| compound | symmetry | system | method | remark | energy of substitution [eV] |
|---|---|---|---|---|---|
| palladium tin sulfide (Pd<sub>3</sub>Sn<sub>2</sub>S<sub>2</sub>) | I2<sub>1</sub>3 | tin-site bismuth, on 1 of 8 sublattice sites | GAM | - | 0.09 |
| zirconium ruthenium silicide (Zr<sub>4</sub>Ru<sub>7</sub>Si<sub>6</sub>) | Im-3m | zirconium-site titanium, on 1 of 8 sublattice sites | OFR2 | doubtful: it includes the strain energy of another functional's geometry | 0.60 |
| Mn-Pd-Au compound MnPd<sub>12</sub>Au<sub>3</sub> | P4/mmm | palladium-site zinc (site 5 of 5), on 1 of 24 sublattice sites | r2SCAN+rVV10 | doubtful: it includes the strain energy of another functional's geometry | -1.27 |
| ZrPS | C2/m | sulfur-site tellurium, on 1 of 10 sublattice sites | PBEsol | - | 1.90 |